alpha-Al2O3, hydrogen-vacancy pair (H_i–Vac_Al), charge 0, spin 1, about C1 symmetry, nucleus: O with 3 Al at 1.80 to 1.88 Å, 2.8 Å from the atom with the most spin | DFT-HSE06 (remark: the ground state is unsure) | site-projected net spin of p character (PAW sphere): 0.045 electrons
α-quartz SiO2 [P3221], N on O's site next to P on Si's site, charge -1, spin 1/2, about C1 symmetry, nucleus: O with 1 Si at 1.61 Å and 1 P at 1.65 Å, 1.65 Å from the atom with the most spin | DFT-HSE06 (remark: this charge is never the stable one) | site-projected net spin of p character (PAW sphere): 0.007 electrons
wurtzite GaN [P63mc], B on Ga's site next to interstitial N, charge +2, spin 1/2, about Cs symmetry, nucleus: N with 2 N at 1.39 Å and 1 B at 1.45 Å, part of the defect and with the most spin | DFT-HSE06 | site-projected net spin of p character (PAW sphere): 0.408 electrons
rutile TiO2, substitutional copper on the titanium site (Cu_Ti), charge -2, spin 1/2, about C2h symmetry, nucleus: O with 2 Ti at 1.85 to 1.94 Å and 1 Cu at 1.97 Å, 1.97 Å from the atom with the most spin, mean of 2 alike | DFT-HSE06 | site-projected net spin of p character (PAW sphere): 0.052 electrons
tetragonal SrTiO3 [I4/mcm], vacancy of Sr next to interstitial H, charge 0, spin 1/2, about C1 symmetry, nucleus: O with 2 Ti at 2.06 to 2.09 Å and 2 Sr at 2.69 to 2.78 Å, with the most spin | DFT-HSE06 (remark: this charge is never the stable one; some of the distortion may be the host's own) | site-projected net spin of p character (PAW sphere): 0.644 electrons
HfZrO4 [Pc], interstitial O, polar orthorhombic phase, Hf and Zr in alternate (001) planes, charge +1, spin 1/2, about C1 symmetry, nucleus: O with 2 Hf at 2.06 to 2.10 Å and 1 Zr at 2.19 Å, 3.4 Å from the atom with the most spin | DFT-HSE06 (remark: this charge is never the stable one) | site-projected net spin of p character (PAW sphere): 0.019 electrons
monoclinic ZrO2, substitutional silicon on the zirconium site (Si_Zr), charge -1, spin 1/2, about C1 symmetry, nucleus: O with 1 Si at 1.69 Å and 2 Zr at 2.15 to 2.16 Å, 1.69 Å from the atom with the most spin | DFT-HSE06 | site-projected net spin of p character (PAW sphere): 0.035 electrons
β-Si3N4 [#176], carbon-carbon pair (C_Si–C_Si), charge +1, spin 1/2, about Cs symmetry, nucleus: N with 1 C at 1.46 Å and 1 Si at 1.79 Å, with the most spin | DFT-HSE06 | site-projected net spin of p character (PAW sphere): 0.538 electrons
Si2N2O [Cmc21], Zn on Si's site, charge 0, spin 1, about C1 symmetry, nucleus: O with 2 Si at 1.61 to 1.63 Å, 2.66 Å from the atom with the most spin | DFT-HSE06 | site-projected net spin of p character (PAW sphere): 0.019 electrons
InGaZnO4 [#10], zinc on the gallium site (Zn_Ga), Ga and Zn ordered in rows, charge 0, spin 1/2, about Cs symmetry, nucleus: O with 1 Ga at 1.94 Å and 2 Zn at 2.07 Å, with the most spin | DFT-HSE06 | site-projected net spin of p character (PAW sphere): 0.643 electrons
α-quartz GeO2 [#152], oxygen vacancy defect (Vac_O), charge +1, spin 1/2, about C1 symmetry, nucleus: O with 2 Ge at 1.74 Å, 4.43 Å from the atom with the most spin | DFT-HSE06 (remark: this charge is never the stable one) | site-projected net spin of p character (PAW sphere): 0.004 electrons
monoclinic Ga2O3, vacancy-silicon pair (Vac_Ga–Si_Ga), charge -1, spin 1/2, on the Ga site with 4 O at a mean 1.84 Å and the Ga site with 4 O at a mean 1.84 Å, about Cs symmetry, nucleus: O with 3 Ga at 1.84 to 1.95 Å, 2.47 Å from the atom with the most spin | DFT-HSE06 (remark: this charge is never the stable one) | site-projected net spin of p character (PAW sphere): 0.040 electrons